DFT (PBEsol) predicts that CdCs2F6Zn (No. 225) has a volume of 16.2 Å³/atom.
rVV10 predicts that Sb2SnTe4 (No. 166) has a lowest optical phonon at the zone centre (negative if imaginary) of 33.36 cm⁻¹.
DFT-LDA predicts that LaSi2Y (No. 38) has an energy of formation of -0.80 eV/atom.
HSE06 hybrid DFT gives Cs4H4TeSSe2 (Cm) (remark: doubtful: it relaxed to a cell whose proportions differ from the given one's by over 8%) an energy of formation of -0.77 eV/atom.
PET-MAD-S 1.6 (machine-learned potential) gives SrLa2Hg3 (P4/mmm) (+1.5% shear strain between [100] and [001]) (remark: without LO-TO splitting) a top optical phonon of 115 cm-1.
WC gives Ca3Cu2P4Zn2 (No. 164) (uniaxial strain ∥ [0001]: -4.5%) (remark: without LO-TO splitting) a top optical phonon of 336 cm-1.
r2SCAN meta-GGA gives Ga5InSb6 (No. 146) (remark: without LO-TO splitting) a top optical phonon of 221 cm-1.
DFT (PBEsol) gives C4Hf2NbTa (No. 10) (remark: without LO-TO splitting) a top optical phonon of 708 cm-1.
PET-OMat-S (machine-learned potential) gives Ga4In2N3Sb3 (No. 156) a bulk modulus of 60 GPa.
DD-PBE0 gives F6K2MgZn (No. 225) a calculated band gap of 11.76 eV.
HSE06 hybrid DFT gives HfTi3Si2C6 (P3m1) (+0.75% biaxial strain in the (0001) plane) a calculated band gap of 1.48 eV.
B3LYP+SOC gives lanthanum oxide (La2O3) (No. 62) a calculated smallest direct gap of 4.518 eV. In experiments on La2O3 (C-form, Ia-3), the optical gap is 5.6 eV (film, onset of strong absorption, UV absorption edge).